{"compound": "Ru (ruthenium)", "space_group": "P6_3/mmc", "system": "Au impurity on the (0001) surface, non-reconstructed (01-19) stepped surface, terraces of average width 10.5 Å bounded alternately by A and B steps, for the densely packed B step with triangular microfacets, Au line density 1/(8.1 Å) along the step", "method": "r2SCAN+rVV10 on rescaled PBEsol geometries", "remark": "not checked against measurements", "terrace-to-step segregation energy (lowest-energy site on each, positive for enrichment at steps) [eV]": 0.15, "step energy change Δβ per unit length (Au moved from terrace to step) [meV/Å]": -18, "log₁₀ of the step/terrace Boltzmann population ratio per site at 25 °C (lowest-energy site of each, dilute limit)": 2.5, "log₁₀ of the step/terrace Boltzmann population ratio per site at 200 °C (lowest-energy site of each, dilute limit)": 1.6, "log₁₀ of the step/terrace Boltzmann population ratio per site at 400 °C (lowest-energy site of each, dilute limit)": 1.1}
{"compound": "Cu (copper)", "space_group": "Fm-3m", "system": "atomic nitrogen adsorbed on the (111) surface, unreconstructed stepped (557) surface with 12.4 Å wide terraces and close-packed A-type steps ({100}-type microfacets), one N every 7.6 Å along the step direction", "method": "r2SCAN+rVV10 on rescaled PBEsol geometries", "remark": "not checked against measurements", "terrace-to-step segregation energy (lowest-energy site on each, positive for enrichment at steps) [eV]": 0.71, "step energy change Δβ per unit length (N moved from terrace to step) [meV/Å]": -94, "log₁₀ of the step/terrace Boltzmann population ratio per site at 25 °C (lowest-energy site of each, dilute limit)": 12.0, "log₁₀ of the step/terrace Boltzmann population ratio per site at 200 °C (lowest-energy site of each, dilute limit)": 7.6, "log₁₀ of the step/terrace Boltzmann population ratio per site at 400 °C (lowest-energy site of each, dilute limit)": 5.3}